Cr at the Σ11 (113)[1-10] symmetric tilt grain boundary in bcc Mo, substituting for Mo 2.0 Å from the boundary plane, one solute atom per 0.99 nm²; DFT-r2SCAN (remark: this method missed its lab check); segregation energy from a substitutional site in bulk Mo (negative if bound) -0.20 eV